Computed values

Task: estimate the r2SCAN with a full core hole result for an O atom (neighbours In at 2.13 Å (which has 6 O), In at 2.27 Å (6 O), In at 2.28 Å (6 O), In at 2.35 Å (6 O)) in amorphous indium gallium zinc oxide with an atomic ratio of In:Ga:Zn = 4:1:1 (defect-free quenched configuration #5, spectral broadening 1 eV, measured ZnO peak used as the energy calibration standard) (remark: not checked against measurements; a learned potential made the glass).
Answer: O K-edge absorption cross section at the 1st of 2 peaks 1.22 Mb and absolute height of the 2nd of 2 peaks in the oxygen K-edge absorption spectrum 0.65 Mb

Q: What does DFT (r2SCAN) give for Si on La's site next to a vacancy of O in hexagonal La2O3 (P-3m1) (charge +2, at a 6-fold site of O, C1 but nearly Cs symmetry, local vibrational mode: the 4th highest of 4)?
A: The mode kinetic energy fraction on the defect Si is 0.34, the squared amplitude of the normalised mass-weighted eigenvector on one O atom at a distance of 1.66 Å from the defect Si is 0.21, the fraction of the mode's kinetic energy on an O atom 1.65 Å from the defect's Si (larger fraction of 2 such atoms) is 0.16, the squared amplitude of the normalised mass-weighted eigenvector on one O atom at a distance of 1.68 Å from the defect Si is 0.14, the fraction of the mode's kinetic energy on an O atom 1.65 Å from the defect's Si (smaller fraction of 2 such atoms) is 0.14 and the angle between the c axis and the displacement of the defect Si atom is 8 degrees.